Calculated properties

## ZnBeS2 [Pmn21], (100) surface
DFT (r2SCAN) results
ionization energy: 6.54 eV

## KPt2S3 [R-3m], (0001) surface
r2SCAN+rVV10 results
ionization energy: 3.43 eV

## AuGeSiP3 [Cc], (010) surface
r2SCAN+rVV10 results
ionization energy: 4.94 eV

## Bi$_{2}$Te$_{2}$Se (0001) [R$\bar{3}$m]
r2SCAN+rVV10 results
ionization energy: 5.43 eV

## Y$_{2}$C$_{3}$N$_{6}$ (100) [C2/m]
DFT (r2SCAN) results
ionization energy: 5.60 eV

## Al$_{4}$CdAs$_{4}$S (11$\bar{2}$0) [R3m]
DFT (r2SCAN) results
ionization energy: 5.68 eV

## rhombohedral BiAl4InSb4 [R3m, #160], (11-20)-oriented surface
r2SCAN+rVV10 results
ionization energy: 4.84 eV

## Re$_{2}$MoCa$_{2}$O$_{12}$ (11$\bar{1}$) [C2/c]
DFT (r2SCAN) results
ionization energy: 8.05 eV

## Pt3TiO8 [R-3m], (0001) surface
r2SCAN+rVV10 results
ionization energy: 7.43 eV

## monoclinic As2Se3 [P21/c], (010) surface
r2SCAN+rVV10 results
ionization energy: 5.52 eV

## B$_{6}$As$_{2}$P (001) [Fddd]
r2SCAN+rVV10 results
ionization energy: 5.72 eV

## In$_{3}$O$_{4}$ (111) [Fd$\bar{3}$m]
r2SCAN+rVV10 results
ionization energy: 4.87 eV

## BiNa$_{3}$Sb$_{2}$Se$_{6}$ (10$\bar{1}$) [P$\bar{1}$]
DFT (r2SCAN) results
ionization energy: 5.18 eV

## BeSiSb2 [I-42d], (100) surface
r2SCAN+rVV10 results
ionization energy: 5.17 eV

## Bi$_{2}$Pb$_{3}$Te$_{6}$ (10$\bar{1}$) [C2/m]
r2SCAN+rVV10 results
ionization energy: 4.92 eV

## Bi2GaAsTe6 [R-3], (0001) surface
r2SCAN+rVV10 results
ionization energy: 5.23 eV

## CdZnTe2 [I-42d], (110) surface
r2SCAN+rVV10 results
ionization energy: 5.48 eV

## Be$_{10}$O$_{7}$N$_{2}$ (11$\bar{2}$0) [P3m1]
DFT (r2SCAN) results
ionization energy: 5.25 eV

## ScBr$_{2}$Cl (010) [Immm]
r2SCAN+rVV10 results
ionization energy: 7.43 eV

## WBi$_{4}$O$_{8}$Te (100) [Pnc2]
DFT (r2SCAN) results
ionization energy: 5.48 eV

## Gd3CuO6 [P-1], (1-10) surface
r2SCAN+U results
ionization energy: 5.90 eV

## rhombohedral FeF$_{3}$ (01$\bar{1}$2) [R$\bar{3}$c]
r2SCAN+U results
ionization energy: 9.60 eV

## Ta$_{6}$Ca$_{4}$O$_{19}$ (100) [I23]
DFT (r2SCAN) results
ionization energy: 7.08 eV

## pyrite-type MnS$_{2}$ (100)
DFT (r2SCAN) results
ionization energy: 5.20 eV